{"compound": "haradaite (SrVSi₂O₇)", "system": "substitutional nitrogen impurity at the oxygen site (N_O) (site 4 of 4), on 1 of 28 sublattice sites", "method": "GGA-PBEsol", "total magnetization of the cell [μ_B]": 3, "largest atomic spin magnetic moment [μ_B]": 0.736}
{"compound": "Ba4Ru3O10", "space_group": "Cmce", "system": "In substituting for Ru (site 1 of 2), 1 in 6", "method": "GGA-PBEsol", "remark": "doubtful: the cells may be in different spin or electronic states, so their differences needn't come from the stated change", "total magnetization of the cell [μ_B]": 2.879}
{"compound": "Y₂H₂BrI₃", "space_group": "P3m1", "system": "neutral yttrium vacancy (V_Y) (site 1 of 2), 32-site supercell", "method": "LDA", "remark": "doubtful", "total magnetization of the cell [μ_B]": 1.097}
{"compound": "KCuHfS₃", "space_group": "Cmcm", "system": "neutral copper on the hafnium site (Cu_Hf), 36-site supercell", "method": "r²SCAN", "remark": "doubtful: the moment doesn't fit the electron count, so bands are partly filled on this k-mesh", "total magnetization of the cell [μ_B]": 2.602, "largest atomic spin magnetic moment [μ_B]": 0.464}
{"compound": "Nb₂MoCrN₄", "space_group": "Pm", "system": "neutral nitrogen vacancy (V_N) (next to 3 Cr and 3 Nb), 32-site supercell", "method": "HSE12", "total magnetization of the cell [μ_B]": 0.102, "largest atomic spin magnetic moment [μ_B]": 2.984}
{"compound": "BaTiF₅", "space_group": "C2/c", "system": "neutral fluorine vacancy (V_F) (site 1 of 3), 42-site supercell", "method": "r²SCAN", "total magnetization of the cell [μ_B]": 7, "largest atomic spin magnetic moment [μ_B]": 0.880}
{"compound": "WMoAs₂Br₂", "space_group": "P3m1", "system": "neutral arsenic vacancy (V_As) (next to 3 W), 24-site supercell", "method": "rev-vdW-DF2", "remark": "doubtful: the moment doesn't fit the electron count, so bands are partly filled on this k-mesh", "total magnetization of the cell [μ_B]": 0.593, "largest atomic spin magnetic moment [μ_B]": 0.132}
{"compound": "Rb2IrO2F4", "space_group": "C2/m", "system": "S substituting for O, 1 in 8", "method": "r²SCAN+rVV10", "total magnetization of the cell [μ_B]": 4, "largest atomic spin magnetic moment [μ_B]": 0.456}